CdGaInSe₄ (space group P222) / DFT (LDA) (remark: doubtful: it includes the strain energy of another functional's geometry) / CdIn₂Se₄–CdGa₂Se₄ mixing energy (P4̄2m endmembers as reference): -0.386 meV per atom